DFT results

formula; functional; remark; result
amorphous Si93N7 (mass density 2.336 g cm⁻³); r2SCAN+rVV10; "a learned potential made the glass; this method failed its lab check; its conductivities tend to be low"; "harmonic Allen-Feldman heat conductivity at room temperature 0.787 W/(m·K); thermal diffusivity D at room temperature 0.464 mm²/s"
amorphous Co70Hf15Si15; r2SCAN meta-GGA; a learned potential made the glass; mass per unit volume 9.69 g/cm3